First-principles data

Q: What does r²SCAN give for ordered ScCo2Sn0.5Ge0.5 in P4/nmm (lattice parameters set to Sc2Ir4SnGe values)?
A: The elastic constant C33 is 108.8 GPa, the elastic constant C44 is 47.56 GPa, the νH is 0.223, the longitudinal wave velocity of the polycrystalline aggregate is 4.646 km/s, the transverse acoustic velocity vT in polycrystalline form is 2.774 km/s and the Debye temperature from elastic constants is 364.1 K.

Q: What does HSE06 give for BaSrSbCl in R3m?
A: The elastic constant C33 is 24.65 GPa, the elastic constant C44 is 8.64 GPa, the νH is 0.367, the longitudinal wave velocity of the polycrystalline aggregate is 2.689 km/s, the transverse acoustic velocity vT in polycrystalline form is 1.233 km/s and the Debye temperature from elastic constants is 123.0 K.

Task: estimate the HSE03 result for ordered Ba3Mg0.5Hg0.5 in I4/mmm.
Answer: elastic constant C33 16.08 GPa, elastic constant C44 8.50 GPa, νH 0.217, longitudinal wave velocity of the polycrystalline aggregate 2.287 km/s, transverse acoustic velocity vT in polycrystalline form 1.375 km/s and Debye temperature from elastic constants 120.2 K

Q: What does PBEsol give for Ca2O3Y in P-3m1?
A: The elastic constant C33 is 237.7 GPa, the elastic constant C44 is 95.87 GPa, the νH is 0.225, the longitudinal wave velocity of the polycrystalline aggregate is 7.466 km/s, the transverse acoustic velocity vT in polycrystalline form is 4.449 km/s and the Debye temperature from elastic constants is 616.6 K.

Task: estimate the r²SCAN result for CoIr8 in I4/mmm.
Answer: elastic constant C33 606.2 GPa, elastic constant C44 260.3 GPa, νH 0.245, longitudinal wave velocity of the polycrystalline aggregate 5.585 km/s, transverse acoustic velocity vT in polycrystalline form 3.245 km/s and Debye temperature from elastic constants 446.9 K

Task: estimate the PBEsol result for Cd5MgS2Te4 in P3m1.
Answer: elastic constant C33 74.69 GPa, elastic constant C44 11.60 GPa, νH 0.361, longitudinal wave velocity of the polycrystalline aggregate 3.473 km/s, transverse acoustic velocity vT in polycrystalline form 1.620 km/s and Debye temperature from elastic constants 173.5 K

Q: What does LDA give for InMnNb in P63/mmc?
A: The elastic constant C33 is 305.9 GPa, the elastic constant C44 is 47.79 GPa, the maximum atom-resolved spin moment is 2.493 μ_B, the magnetocrystalline anisotropy energy (positive for an easy axis) is -0.072 meV per atom, the magnetocrystalline anisotropy constant K (K > 0 for an easy axis) is -0.726 MJ/m³ and the M_orb for the most magnetic atomic species is 0.044 μ_B.

Task: estimate the PBEsol result for RbCdBiBr6 in P312 (on the lattice of CsCdBiBr6).
Answer: elastic constant C33 8.79 GPa, elastic constant C44 2.97 GPa, νH 0.311, longitudinal wave velocity of the polycrystalline aggregate 1.841 km/s, transverse acoustic velocity vT in polycrystalline form 0.965 km/s and Debye temperature from elastic constants 93.51 K